{"compound": "barium zirconium titanium oxide (Ba2ZrTiO6)", "space_group": "#225", "method": "PBE+U", "remark": "doubtful: it includes the strain energy of another functional's geometry", "energy of mixing ΔE_mix (reference states: BaTiO3 and BaZrO3, both in space group Pm-3m) [meV atom⁻¹]": -5.352}
{"compound": "barium zirconium titanium oxide (Ba4Zr3TiO12)", "space_group": "#229", "method": "HSEsol", "remark": "doubtful: it includes the strain energy of another functional's geometry", "energy of mixing ΔE_mix (reference states: BaTiO3 and BaZrO3, both in space group Pm-3m) [meV atom⁻¹]": 7.784}